DFT results

Within r²SCAN ΔSCF on r²SCAN+rVV10 geometries, a surface Ta atom (bonded to H and 5 N; 0.5 Å below the adsorbate-free surface's top heavy atom) beside reacted HBr (split into Br (on Ta) and H (on Ta)) on TaN(100) (cubic, clean, distorted) (0.65 nm⁻² coverage) (remark: its lab check passed, but had no case like this; the thin slab distorts; the surface is metastable, as it has a lower form; the slab is probably too thin, so it may be 0.4 eV off; other products may be lower) is found to have a Ta 4f7/2 CLS relative to the substrate component of -0.20 eV, a Ta 4f7/2 core-level shift excluding final-state screening, relative to the same line of the substrate of -0.35 eV and a Ta 4f7/2 final-state shift vs. the substrate line of 0.15 eV.